compound & case & method & shortest interfacial Si–Ru bond, adsorbate Si to surface Ru [Å] & shortest interfacial H–Ru bond, adsorbate H to surface Ru [Å] & length of the longest Si-H bond within the adsorbed species [Å] \\
\hline
SiH3 adsorbed on Ru/Si-terminated CsCl-type RuSi(110) precovered with 3.1 PF3 per nm² & 0.97 nm² cell & rev-vdW-DF2 & 2.42 & 1.76 & 1.71 \\